At the PBEsol level, In3Al2GaP3As3 [#8] (under uniaxial strain of -1% in the [001] direction) shows a distance from In to its farthest first-shell neighbor of 2.622 Å and a mean transverse normal strain of 0.273 %.

According to PBE, YSc3In2N6 [#8] (under uniaxial strain of -0.75% in the [100] direction) has a distance from In to its farthest first-shell neighbor of 2.429 Å and a mean transverse normal strain of 0.212 %.

According to PBEsol, ordered CuIn0.5Al0.5O2 [#12] (-0.5% biaxial strain parallel to (001)) has a distance from In to its farthest first-shell neighbor of 2.182 Å and a strain perpendicular to the (001) plane of 0.439 %.

At the PBEsol level, ordered Na0.5Li0.5AgIn2S4 [#5] (+3% biaxial strain parallel to (001)) shows a distance from In to its farthest first-shell neighbor of 2.517 Å and a strain perpendicular to the (001) plane of -2.929 %.

At the PBEsol level, ordered In0.25Ga0.25Al0.5Sb [#8] (under uniaxial strain of -1% in the [001] direction) shows a distance from In to its farthest first-shell neighbor of 2.810 Å and a mean transverse normal strain of 0.272 %.

At the PBEsol level, In3GaAl2Sb6 [Cm] (-2.4% uniaxial strain along [100]) shows a distance from In to its farthest first-shell neighbor of 2.794 Å and a mean transverse normal strain of 0.620 %.

At the PBE level, Rh2O3(II)-type indium oxide (-0.5% biaxial strain parallel to (100)) shows a distance from In to its farthest first-shell neighbor of 2.342 Å and a strain perpendicular to the (100) plane of 0.550 %.

At the rev-vdW-DF2 level, InGaCl2Br2 [C2/m] (+2% biaxial strain in the (100) plane) shows a distance from In to its farthest first-shell neighbor of 3.776 Å and a strain perpendicular to the (100) plane of -1.942 %.